First-principles data

Within r²SCAN, alpha-Mg2P2O7 (P21/c) is found to have a ΔHf of -2.8 eV per atom. Within r2SCAN + SOC, Cd2PCl2 (P2_1/c, #14) is found to have a magnitude of the valence-band spin splitting of 0.00 meV, a valence-band spin-splitting strength αv of 0.00 eV Å, a magnitude of the conduction-band spin splitting of 0.00 meV and a coefficient α of the linear-in-k spin splitting in the conduction band of 0.00 eV Å.